Crystal	Space group	Case	Method	Remark	Result
HfTe2	P63mc	at 1.5 GPa	HSE06+D3(BJ)	-	near-Fermi-level density of states (DOS, window half-width ≈ 0.2 eV) 0.224 states/eV per atom
WV₂S₆	R-3, No. 148	-	rVV10+SOC	-	near-Fermi-level density of states (DOS, window half-width ≈ 0.2 eV) 0.666 states/eV per atom
Er3Sb2Te	P-3m1	on the lattice of Y3Sb2Te	DFT-HSE06	doubtful: the cell isn't fully relaxed	near-Fermi-level density of states (DOS, window half-width ≈ 0.2 eV) 0.738 states/eV per atom; spin polarization near the Fermi level -82.56 %; largest atomic spin magnetic moment 3.013 μB
In₃Ga₂N₄As	R3m, No. 160	-	optB88-vdW	-	near-Fermi-level density of states (DOS, window half-width ≈ 0.2 eV) 0.050 states/eV per atom
Mg₂ScAu	F-43m, No. 216	-	DFT-r2SCAN	-	near-Fermi-level density of states (DOS, window half-width ≈ 0.2 eV) 0.438 states/eV per atom; average vF 4.185 10⁵ m/s; directionally averaged bare plasma frequency 3.220 eV; directionally averaged resistivity–mean free path product 21.98 10⁻¹⁶ Ω m²
LaTaNbIr₂	I-4m2, No. 119	-	optB88-vdW	-	near-Fermi-level density of states (DOS, window half-width ≈ 0.2 eV) 0.651 states/eV per atom
ScPt₂Al₃	P6/mmm, No. 191	-	DFT-r2SCAN	-	near-Fermi-level density of states (DOS, window half-width ≈ 0.2 eV) 0.404 states/eV per atom; directionally averaged bare plasma frequency 4.959 eV; in-plane Drude plasma frequency 4.454 eV; c-axis Drude plasma frequency 5.841 eV; directionally averaged resistivity–mean free path product 14.15 10⁻¹⁶ Ω m²; basal-plane ρλ 14.84 10⁻¹⁶ Ω m²
TaPt2	Cmcm	+1.5% uniaxial strain along [100], other dimensions held	DFT-r2SCAN	-	near-Fermi-level density of states (DOS, window half-width ≈ 0.2 eV) 0.361 states/eV per atom; ΔE vs. the undeformed cell 4.962 meV atom⁻¹; tension-positive uniaxial stress 6.425 GPa
MgAg₂Al₂	C2/m, No. 12	(001) plane strained biaxially by +1.2%	DFT-PBEsol	-	near-Fermi-level density of states (DOS, window half-width ≈ 0.2 eV) 0.248 states/eV per atom; ⟨σ∥⟩ (tension positive) 1.015 GPa
Sc₂NiAs	Amm2, No. 38	(001) plane strained biaxially by -2%	DFT (LDA)	-	near-Fermi-level density of states (DOS, window half-width ≈ 0.2 eV) 0.684 states/eV per atom; average vF 2.594 10⁵ m/s
AgZn₂GaO₄	I-42m, No. 121	-	LDA (VWN)	-	near-Fermi-level density of states (DOS, window half-width ≈ 0.2 eV) 0.188 states/eV per atom
SbRuF6	R-3	-	DFT-PBEsol	-	near-Fermi-level density of states (DOS, window half-width ≈ 0.2 eV) 0.874 states/eV per atom; spin polarization near the Fermi level -99.67 %; arithmetic mean of the Voigt and Reuss shear moduli 16.25 GPa; E_VRH 36.33 GPa; elastic constant C11 31.78 GPa; elastic constant C12 -5.58 GPa
Cu2GeSe2Te	Imm2	-	optB88-vdW	-	near-Fermi-level density of states (DOS, window half-width ≈ 0.2 eV) 0.137 states/eV per atom
CaCdAg₄	F-43m, No. 216	-	DFT-PBEsol	-	near-Fermi-level density of states (DOS, window half-width ≈ 0.2 eV) 0.515 states/eV per atom; arithmetic mean of the Voigt and Reuss shear moduli 27.24 GPa; E_VRH 73.41 GPa; elastic constant C11 106.2 GPa; elastic constant C12 67.10 GPa; elastic constant C44 34.04 GPa
Ta₂GaC	R3m, No. 160	-	DFT-HSE06	-	near-Fermi-level density of states (DOS, window half-width ≈ 0.2 eV) 0.295 states/eV per atom; average vF 6.434 10⁵ m/s
Mg4PdAl	I422	-	DFT (LDA)	-	near-Fermi-level density of states (DOS, window half-width ≈ 0.2 eV) 0.305 states/eV per atom
Pt₅Ag	Cmmm, No. 65	-	DFT (LDA)	-	near-Fermi-level density of states (DOS, window half-width ≈ 0.2 eV) 1.162 states/eV per atom
TiCrNiAl	F-43m, No. 216	-	PBEsol+SOC	-	near-Fermi-level density of states (DOS, window half-width ≈ 0.2 eV) 1.829 states/eV per atom; largest atomic spin magnetic moment 1.622 μB; largest orbital moment magnitude on any atom 0.018 μB
quaternary Heusler CrFeCoGe	F-43m	-	DFT-r2SCAN	-	near-Fermi-level density of states (DOS, window half-width ≈ 0.2 eV) 0.534 states/eV per atom; average vF 2.056 10⁵ m/s; spin polarization near the Fermi level 94.36 %; largest atomic spin magnetic moment 2.069 μB
Ta2VC	P63/mmc	-	r2SCAN+D3(BJ)	-	near-Fermi-level density of states (DOS, window half-width ≈ 0.2 eV) 0.964 states/eV per atom
Zr4HfRu	P4/mmm	-	r2SCAN+rVV10	-	near-Fermi-level density of states (DOS, window half-width ≈ 0.2 eV) 0.963 states/eV per atom
Ti₃Mo₃Ge₂Si	P-62m, No. 189	-	DFT-HSE06	-	near-Fermi-level density of states (DOS, window half-width ≈ 0.2 eV) 0.532 states/eV per atom; arithmetic mean of the Voigt and Reuss shear moduli 82.21 GPa; E_VRH 216.0 GPa; elastic constant C11 313.0 GPa; elastic constant C12 167.5 GPa; elastic constant C13 124.7 GPa
ZrNi₄Cu	F-43m, No. 216	-	DFT-r2SCAN	-	near-Fermi-level density of states (DOS, window half-width ≈ 0.2 eV) 0.565 states/eV per atom; directionally averaged bare plasma frequency 3.828 eV; directionally averaged resistivity–mean free path product 11.93 10⁻¹⁶ Ω m²
Pb₂CuZnO₄	P4/mmm, No. 123	-	DFT-PBEsol	-	near-Fermi-level density of states (DOS, window half-width ≈ 0.2 eV) 0.106 states/eV per atom